[r2SCAN-D4/SMD//B3LYP-D4 with no outer waters and a literature proton hydration energy] [TiO(OH)3]⁻ + H2O = [TiO(OH)4]²⁻ + H⁺ (aqueous) (remark: the same calculation in ωB97M-V/SMD missed its lab check; the method's mean absolute error on like measurements is 4.0 log units): acidity constant pK_a at 25 °C = 19.3
[HSE06-D3(BJ)//r2SCAN+rVV10] bare (010) surface of β-Ga2O3, reaction Ga* + TiCl4(g) → [1 Ti in Ga's place, with 1 Cl adsorbed]* + GaCl3(g) at a top Ga atom (originally bonded to 3 O), 1.37 nm² supercell (remark: not checked against measurements; the surface is metastable, as it has a lower form): ΔE_conv = -2.27 eV
[r2SCAN+rVV10] amorphous SiO2 slab bearing 4.1 OH per square nanometer of surface, band of the Si-O stretch of OH bonded to Si (mixed with the motion of the slab's own bonds; bend of OH bonded to Si; 6 modes per cell) at the reacting site before the step O-H* + O-MoCl4* → (O)2MoCl3* + HCl (earlier: MoCl5 binds at O-H and loses Cl as HCl), 1.5 nm² surface cell (remark: such values missed their lab check in r2SCAN+rVV10; one small patch, and a learned potential made the glass): intensity-weighted average harmonic wavenumber = 998 cm-1, harmonic wavenumber ν̃ of the deuterated analogue (D instead of H) = 969 cm-1
[HSE06-D3(BJ)//r2SCAN+rVV10] β-Si3N4(0001) with 6.0 OH and 6.0 NH per nm², reaction O-H* + Ru(EtCp)(dmpd) → O-Ru(EtCp)* + Hdmpd (Ru(EtCp)(dmpd) = (2,4-dimethylpentadienyl)(ethylcyclopentadienyl)ruthenium), 1.50 nm² cell (remark: not checked against measurements; the slab has a lower form): reaction energy from the separated reactants to the adsorbed products = -0.31 eV, reaction energy between isolated reactants and isolated products = 1.17 eV, ΔE_des (gaseous product) = 1.48 eV
[HSE] Al1 Ge3 Y2 (Pnma), crystal structure from r2SCAN, cell edges b, a, c in order of increasing length: vF (Fermi-surface average) = 5.43 ×10⁵ m/s
[r2SCAN+rVV10] polar o-phase (Pca21) HfO2 (101) film with 8 layers of metal ions and vacuum on both sides, polar c axis, coverage of 5 H2O per 36 Å² on each face (remark: not checked against measurements; it may have no barrier to the lower form; only metastable): average bond length d_avg of O coordinated to 3 metal atoms at the surface with positive polarization charge = 2.08 Å, mean Bader partial charge on oxygen atoms bridging 3 cations at the face toward which the polarization points = -1.32 e, average length of the bond from OH to its 1 coordinating metal ion at the positive polar termination = 2.09 Å, ⟨q_Bader⟩ for OH coordinated by 1 cation on the positive polar face = -0.69 e, average M–OH distance for OH bridging 2 metal centers on the P+ side = 2.13 Å, mean Bader charge of μ_2-OH on the face at the positive end of the polarization = -0.68 e
[CCSD(T)//PBE0-D3(BJ)] gas-phase reaction Al(C2H5)2(MeCp) → AlH(C2H5)(MeCp) + C2H4 (remark: the same calculation in ωB97M-V missed its lab check on main-group barriers): ΔH‡(298 K), single step = 161.8 kJ mol⁻¹
[r2SCAN+rVV10] polar orthorhombic (Pca21) HfO2 with Ga on 18.8% of the cation sites and compensating vacancies on 4.69% of the O sites, stress-free, one quasi-random Hf26Ga6O61 cell, single domain, axis 1 the long one and 3 along the polarization as counted from fluorite (remark: not checked against measurements): elastic constant C44 = 79 GPa, elastic constant C55 = 58 GPa, elastic constant C66 = 99 GPa